DFT results

rhombohedral AsCsI6Li2 [#148] | GGA-PBEsol | mean atomic volume: 41.1 Å³/atom
trigonal CdGeSe [#156] | r²SCAN+rVV10 | ΔEf: -0.05 eV per atom
monoclinic BCW4 [#13], biaxial ε∥ = +1.5%, (100) plane | r²SCAN | lattice constant a: 4.663 Å | cell length b: 6.214 Å | lattice constant c: 5.374 Å | theoretical density: 16.17 g/cm³ | nearest-neighbor distance averaged over all atoms: 2.135 Å | minimum first-shell distance around W: 2.117 Å
NaZnAsO4 [I-4] | HSE | mean atomic volume: 14.9 Å³/atom